Computed values

With LDA, we obtain for BiBeO3 (#146) (remark: doubtful: it includes the strain energy of another functional's geometry) a heat of formation of -1.67 eV per atom.

With PBEsol, we obtain for Li2SrGeS2Se2 (#5) (-2% equibiaxial strain in (001)) (remark: without LO-TO splitting) a top zone-centre optical mode of 409 cm⁻¹.